First-principles data

r2SCAN+rVV10 gives H adsorbed on free-standing single-layer 2H-WSe2 (remark: the same atoms are lower as another defect; not checked against measurements) a zero-charge defect formation energy, H2 gas reservoir of 1.97 eV.
transition-state theory on r2SCAN+rVV10 predicts that the reaction Hf(NMe2)4 → Hf(NMe2)3* + NMe2* (Hf(NMe2)4 = tetrakis(dimethylamido)hafnium) at a full inhibitor layer of ethanethiol (bound by EtSH → C2H5S* + ½ H2; 6.3 per nm²) on bare Ru(0001) slab (1.57 nm² cell, gas at 10 Pa) (remark: not checked against measurements; a structure isn't fully relaxed; from a constrained structure, not a true saddle; the final products' energy is unknown; with estimated vibrations) has a base-10 logarithm of the per-site net rate in s⁻¹ at 150 °C, assuming no competing reactions of -54.9, a base-10 logarithm of the per-site net rate in s⁻¹ at 250 °C, assuming no competing reactions of -45.7 and a base-10 logarithm of the per-site net rate in s⁻¹ at 350 °C, assuming no competing reactions of -39.4.
B3LYP-D4/C-PCM gives the aqueous cleavage of the Si-N bond of Si(OH)2-NH in the ring Si(OH)2NH(SiH2NH)3 (a cluster model of silicon nitride) by F⁻ (3 further explicit waters, etchant at 1 mol/L, associative path) (remark: this method missed its lab check; ωB97M-V's Si-N barriers are far below those from measured etch rates) a free energy difference at 25 °C between the two points that fix the ωB97M-V barrier (upper minus lower) of 85.9 kJ/mol.
r2SCAN meta-GGA gives an O atom (bonded to 1 In and 4 Zn; to 1 In and 3 Zn without the defect; 3.08 Å from the defect) at an O vacancy holding one H (charge +1; as H on metal; the missing O was bonded to 2 In and 2 Zn; nearest metals In at 2.1 Å, Zn at 2.2 Å, In at 2.5 Å, Zn at 2.7 Å and Zn at 2.7 Å) in amorphous In-Zn-O with In:Zn = 1:3 (remark: such values missed their lab check; a learned potential made the glass) a C_Q (e²qQ/h) of ¹⁷O of -2.64 MHz and an EFG asymmetry parameter η of 0.84.
r2SCAN+rVV10 predicts that the reaction C2H2(g) → C2H2* (addition to dangling bonds; one C atom bonds to each site) at two neighbouring atoms of a step's edge (bare Si and bare Si) on otherwise H-terminated 4H-SiC(000-1) with bilayer steps (2.62 nm² cell) (remark: not checked against measurements; a structure isn't fully relaxed; its electronic state is in doubt) has an adsorption energy before reaction (negative if bound) of -0.17 eV and an energy of reaction, from isolated reactants to product of -4.04 eV.
r2SCAN-D4//ωB97X-D3(BJ) predicts that gaseous OMCTS (name: octamethylcyclotetrasiloxane) (remark: this method's mean absolute error is over its lab check's limit) has a vertical ionization potential of 8.69 eV.
ωB97M-V//r2SCAN+rVV10 predicts that the reaction Al(acac)2* + F* → AlF(acac)2(g) at the added Al atom (originally bonded to 5 F) on α-AlF3(01-12) + 1 AlF3 (1.92 nm² cell) (remark: not checked against measurements; a state may be metastable) has an E_des of the etch product of 3.71 eV.
ωB97M-V//ωB97X-D3(BJ) gives gas-phase dissociative attachment (e + Ru(NH2)3 → NH2 + Ru(NH2)2⁻) (remark: not checked against measurements; a structure keeps a stray imaginary mode) a 0 K thermochemical limit for the reaction of 2.08 eV.
HSE06 hybrid DFT predicts that ZrO2 in the monoclinic P21/c phase with cation-site fractions of 6.25% Gd and 3.12% Ge and a compensating O-site vacancy fraction of 1.56% (stress-free, one quasi-random Zr29Gd2GeO63 cell) (remark: not checked against measurements; 4f levels left out) has a calculated bandgap (counting any defect levels) of 5.30 eV.
transition-state theory on optB88-vdW//r2SCAN+rVV10 predicts that the reaction AcOH → OAc* + H* (by O-H scission; AcOH = acetic acid) on amorphous Al2O3 with 7.2 OH/nm² (1.11 nm² cell, gas at 10 Pa) (remark: r2SCAN+rVV10 missed its lab check on sticking probabilities; includes a surface proton's move; one patch of a glass that a learned potential made; the slab has a lower form) has a log10(k/s⁻¹) from the adsorbed state at 250 °C of 11.0.
HISS gives Mo substituting for Hf in m-HfO2 (net spin 2 μB at charge -2 and 1 μB at charge -3) (remark: one charge is never the lowest (negative U); one charge would lose its carrier to a band) a ΔQ (-2/-3) of 5.07 amu^½ Å and a maximum displacement of any atom between the q = -2 and q = -3 geometries of 0.39 angstrom.
rev-vdW-DF2 predicts that the reaction MoH2(Cp)* → MoH2* + (Cp)* on Mo(111) has a TS Mo···C distance (bond cleavage) of 3.19 angstrom, a magnitude of the imaginary frequency at the transition state in the rigid-slab approximation of 100 cm^-1, a net adsorbate charge at the transition state from Bader analysis of -1.45 e and a ΔE_ZPE‡ for the forward reaction of -0.17 eV.
HSE06 on r2SCAN geometries predicts that a Zn atom (neighbours O at 2.06, 2.07, 2.07, 2.11 and 2.23 Å; nearest metal Zn at 2.81 Å; 4.23 Å from the defect) at an O vacancy (charge +1; the missing O was bonded to 3 In; nearest metals In at 2.0 Å, In at 2.0 Å, In at 2.2 Å, Zn at 3.2 Å and Zn at 3.2 Å) in amorphous In-Zn oxide (In:Zn = 1:5) (remark: not checked against measurements; a learned potential made the glass; it may ionize in a larger cell; the isotropic part lacks core polarization; this form is never the stable one in HSE06) has an isotropic HFCC of ⁶⁷Zn of 8.2 MHz, a smallest-magnitude principal value of the ⁶⁷Zn hyperfine tensor of 7.6 MHz, a ⁶⁷Zn hyperfine tensor eigenvalue of second-largest magnitude of 7.8 MHz and a ⁶⁷Zn hyperfine coupling Azz (largest-magnitude principal value) of 9.3 MHz.
r2SCAN with semicore states gives an O atom (bonded to 1 In, 1 Ga and 1 Zn at 1.80 to 2.10 Å) in amorphous InGaZnO4 of low density (4.75 g/cm³) (defect-free, quenched sample 4) (remark: such values missed their lab check; a learned potential made the glass) a C_Q (e²qQ/h) of ¹⁷O of 4.64 MHz.
ωB97M-V//ωB97X-D3(BJ) gives the gas-phase ion-pair formation e⁻ + Os(OH) → Os⁺ + OH⁻ + e⁻ (remark: not checked against measurements; includes a large, rough spin-orbit shift) a 0 K thermochemical limit for the reaction of 10.40 eV.
B3LYP-D4/C-PCM gives HF-mediated Si–O bond scission in the SiO2 model cluster Si(OSiH3)F2-OSiH3 in water (3 further explicit waters, etchant at 1 mol/L, associative path) (remark: this method missed its lab check) a free energy difference at 25 °C between the two points that fix the ωB97M-V barrier (upper minus lower) of 59.7 kJ/mol.
r2SCAN with spin–orbit coupling + a Boltzmann size-effect model gives Hf2PbC (P63/mmc) (averaged over orientations, single crystal with fully diffuse surfaces) (remark: not checked against measurements; its bulk resistivity comes from a calculation that missed its lab check) a 295 K resistivity of a square nanowire, 5 nm × 5 nm cross-section of 107 uOhm cm, a 295 K resistivity of a square nanowire, 10 nm × 10 nm cross-section of 74.7 uOhm cm, a 295 K resistivity of a square nanowire, 20 nm × 20 nm cross-section of 58.3 uOhm cm and a 295 K resistivity of a square nanowire, 50 nm × 50 nm cross-section of 49.0 uOhm cm.
RPBE on r2SCAN+rVV10 geometries gives K/h-BN free-standing monolayer with a pentagon-heptagon grain boundary, tilt angle 21.8°, homoelemental N-N bonds (one K atom) (remark: the same calculation in r2SCAN+rVV10 missed its lab check) a binding energy at the most stable site, relative to the free atom (positive = bound) of 0.13 eV, a transition-state energy for penetration relative to the free atom of 6.88 eV, an energy of the most strongly bound site measured from the adatom state on the pristine sheet of -0.21 eV and an energy at the through-sheet saddle point with respect to an adatom on the defect-free sheet of 6.80 eV.
r2SCAN meta-GGA predicts that amorphous gallium zinc oxide (2:1 Ga:Zn) with one O replaced by Cl (at an O site originally bonded to Ga at 1.82 Å, Ga at 1.84 Å, Zn at 1.95 Å) (remark: a learned potential made the glass; not checked against measurements; one site in one model; includes a lasting rearrangement of the glass) has a charge-state transition level (−/+) under the CBM of -0.58 eV.
r2SCAN-D4//ωB97X-D3(BJ) predicts that the gas-phase dissociative ionization e⁻ + Cu(NH2)(acac) → Cu(acac) + NH2⁺ + 2 e⁻ (acac: acetylacetonato) (remark: not checked against measurements; the double hybrid and the other functionals disagree) has a 0 K thermochemical limit for the reaction of 13.82 eV.
HSE06 hybrid DFT predicts that orthorhombic HfMoSi (Pnma, No. 62) (r2SCAN structure, axes b < a < c) has a Sharvin conductance per unit area through the (001) plane of 0.314 ×10¹⁵ S/m², a Sharvin conductance per unit area through the (100) plane of 0.320 ×10¹⁵ S/m², a Sharvin conductance per unit area through the (010) plane of 0.278 ×10¹⁵ S/m², a Sharvin conductance per unit area through the (110) plane of 0.292 ×10¹⁵ S/m², a Sharvin conductance per unit area through the (101) plane of 0.314 ×10¹⁵ S/m² and a Sharvin conductance per unit area through the (011) plane of 0.282 ×10¹⁵ S/m².
ωB97M-V/SMD//B3LYP-D4 predicts that the third transition state in the aqueous cleavage of the Ga-O bond of Ga(OH)2(H2O)-OGa(OH)2(H2O) (a cluster model of Ga2O3) by two HF (3 further explicit waters, etchant at 1 mol/L, its parts already together, a path on which the metal first binds the new group; at this point: Ga-O breaks) has a Wiberg bond index (WBI) for the Ga-O bond to the departing group of 0.10, an IAO net charge q(Ga) of the central atom of 1.42 e and a partial charge on the leaving oxygen from intrinsic atomic orbital analysis of -0.85 e.
rev-vdW-DF2//r2SCAN+rVV10 gives O3 adsorbed on hydroxylated β-Ga2O3(010) with 5.8 terminal OH and 5.8 bridging OH per nm² (coverage 0.73 per nm², intact) (remark: not checked against measurements) an adsorption energy (negative if bound) of -0.38 eV.
RPBE//rev-vdW-DF2 predicts that AlI* + H* -> Al* + HI* on IrAl(110) (Al/Ir termination) (remark: probably too high; only an estimate, as no saddle converged) has an energy barrier measured from the isolated adsorbed reactants of 2.40 eV.